Simulation summary

V_O–N pair near the amorphous HfO2/1L WS2 heterointerface, 1.1 Å into the a-HfO2 from interface 1 by TASK (remark: one site in one model; one charge is only metastable; the same calculation in HSE06 missed its lab check) -> thermodynamic charge transition level ε(+1/0) relative to the valence band maximum of monolayer WS2 1.83 eV